First-principles data

1. single In impurity atom in H-free SiOC glass with 9% C, charge 0, mean over cells' lowest sites: HSE06 on r2SCAN geometries (remark: not checked against measurements; the glass is a bond-switching model; charge or spin leaves the guest in some cells) solution energy relative to a free In atom -0.55 eV
2. interstitial hydrogen at an asymmetric 70° grain boundary in hexagonal close-packed ruthenium, boundary planes (10 -6 -4 1)/(8 -6 -2 -9), site ranked 2 of 112 from the most stable by a learned potential, 0.99 solute atoms per nm²: DFT-r2SCAN (remark: not checked against measurements) ΔE_seg (reference: solute at its most stable site in bulk Ru, negative = favourable) -0.32 eV
3. B-tantalum(V) oxide, gold at an interstitial site: r2SCAN with HSE06 band edges (remark: a lower state may be missing; spin-orbit coupling matters here, and is left out; less sure for a partly filled d or f shell; an unsure finite-size correction; the host's gap is unsure) (+5/+3) charge transition level above the VBM 1.25 eV, (+5/+3) charge transition level below the CBM 3.49 eV
4. gaseous ZrCpCl3⁻, doublet, anion of: trichloro(cyclopentadienyl)zirconium: ωB97X-D3(BJ) energy of zero-point vibrations 2.369 eV
5. hexagonal hafnium diboride, r2SCAN structure: PBEsol + Boltzmann transport with a constant relaxation time (remark: the same calculation in r2SCAN missed its lab check on Hall coefficients for a constant mean free path) ordinary Hall effect (OHE) coefficient in a weak a-axis magnetic field at 295 K (negative for electrons) -21.1 ×10⁻¹⁰ m³/C, ordinary part of the weak-field Hall coefficient at 295 K for H//c (R_H < 0 if electron-like) -12.5 ×10⁻¹⁰ m³/C, 295 K ordinary Hall coeff. (low field, avg. over directions, − for electrons, + for holes) -18.2 ×10⁻¹⁰ m³/C
6. free-standing α-Ga2O3(0001) slab (corundum, R-3c) with 10 cation layers, indexed on a 5.0 × 5.0 × 13.4 Å cell, bare: r2SCAN+rVV10 (remark: not checked against measurements) distance between cation planes 1 and 2, counting inward from the surface (average of top and bottom faces) 1.780 Å, distance between cation planes 2 and 3, counting inward from the surface (average of top and bottom faces) 2.302 Å, distance between cation planes 3 and 4, counting inward from the surface (average of top and bottom faces) 2.260 Å, distance between cation planes 4 and 5, counting inward from the surface (average of top and bottom faces) 2.230 Å, distance between cation planes 5 and 6, counting inward from the surface (average of top and bottom faces) 2.238 Å
7. an isolated pair of neutral Ar and Pb atoms, lowest electronic state found, classical scattering by the repulsive part of the potential, by centre-of-mass energy: scalar-relativistic r2SCAN (remark: not checked against measurements) σ_m at 100 eV 4.93 Å², σ_m at 300 eV 2.95 Å², σ_m at 1000 eV 1.57 Å², σ_m at 3000 eV 0.802 Å²
8. the Si vacancy on Rh/Si-terminated MnP-type RhSi(010), ideal cut: DFT-PBEsol (remark: not checked against measurements) effective formation energy at 300 °C relative to the stoichiometric bulk crystal 0.83 eV
9. wurtzite GaN in P63mc, vacancy of Ga next to interstitial H, in its lowest form at each charge: DD-r2SCAN (remark: not checked against measurements) min eig(P_ij), elastic dipole tensor, q = -2, E_F − E_VBM = 0 (positive for expansion) 0.1 eV, intermediate principal value of the elastic dipole tensor (positive = expansive) for charge state -2, Fermi level at the VBM 2.0 eV, maximum eigenvalue of the elastic dipole tensor P_ij for q = -2 and E_F = E_VBM (positive = expansive) 6.9 eV
10. Si(111), with one F on each top Si atom, band of the Si-F stretch of F bonded to Si (one mode per cell), 1.2 nm² cell: DFT-PBEsol (remark: an idealized termination) harm. freq. 878 1/cm
11. a-TiO2 slab with 4.1 surface OH per nm², MoOF4 adsorbed, 1.46 nm² cell: r2SCAN+rVV10 (remark: not checked against measurements; one patch of a glass that a learned potential made) E_ads of the molecule (negative = bound) -1.49 eV
12. Se site substituted by OH in free-standing 2D 1T-HfSe2: rev-vdW-DF2 (remark: depends on the cell's size; a lower bound, as the guest's own compounds aren't counted; not checked against measurements) neutral-defect formation energy (hafnium-rich, O from gaseous O2, H from gaseous H2) -4.02 eV, neutral-defect formation energy (selenium-rich, O from gaseous O2, H from gaseous H2) -2.10 eV
13. InGaZnO4 (amorphous, low density, 4.75 g/cm³), O atom (bonded to 2 Ga and 1 Zn at 1.82 to 2.01 Å) (the higher in coupling of 2 such), defect-free, quenched sample 2: DFT-r2SCAN (remark: such values missed their lab check; a learned potential made the glass) ¹⁷O quadrupolar coupling constant C_Q 5.87 MHz, electric field gradient asymmetry parameter 0.63
14. the gas-phase dissociative electron attachment e⁻ + SiHBrI → SiHI⁻ + Br: ωB97M-V//ωB97X-D3(BJ) (remark: not checked against measurements) reaction threshold energy from thermochemistry at 0 K 1.07 eV
15. cobalt disilicide in Fm-3m, fluorite-type structure, in shear on (001) along [110], other stresses relaxed: DFT-r2SCAN (remark: past the first instability in r2SCAN) d(Co–Si) of the most stretched bond at shear strain γ = 14% 2.369 Å
16. the gas-phase dissociative electron attachment e⁻ + TaF4Cl → TaF3Cl⁻ + F: ωB97M-V//ωB97X-D3(BJ) (remark: not checked against measurements) reaction threshold energy from thermochemistry at 0 K 3.84 eV